[PBE0@PBE] Hf2Mg3O7 [Cmc21, #36], (001) in-plane biaxial strain of +3%: calculated band gap = 6.29 eV
[DFT-r2SCAN] Ru2B3 [P63/mmc], +2% biaxial strain in the (10-10) plane, other dimensions held: calculated band gap = 0.00 eV
[r2SCAN+D4] Se (selenium) [Pm-3m, #221], initially R-3m: calculated band gap = 0.00 eV; vs experimental value: Se (P3121): band gap 1.74 eV
[DFT-PBEsol] trigonal lithium niobate: calculated band gap = 3.46 eV; vs experimental value: band gap 4.19 eV (ultraviolet reflectivity)
[HSE06@PBE] Ga3InP3As [Cm, #8]: calculated band gap = 1.79 eV
[WC] CoFeB2 [Amm2, #38], uniaxial [100] strain of +2%: calculated band gap = 0.00 eV
[DFT-PBE] Zr5Nb [Pmmm]: calculated band gap = 0.00 eV
[DFT-PBEsol] NiRuTi2Si2 [R-3m, #166]: calculated band gap = 0.00 eV
[PW91] R-Nb2O5 [C2/m], +2% uniaxial strain along [100]: calculated band gap = 2.11 eV; vs experimental value: unstrained Nb2O5 (phase not stated): band gap 3.4 eV (approximate)
[PBE0] Cu2Cs2Br5I [Fmm2, #42]: calculated band gap = 1.09 eV
[optB86b-vdW] GeSb2Te4 [I-4m2], at 4 GPa: calculated band gap = 0.00 eV
[GW (G0W0@PBE)] wurtzite ZnO [P63mc]: calculated band gap = 1.76 eV; vs experimental value: band gap 3.3 eV (adamantine, 300 K)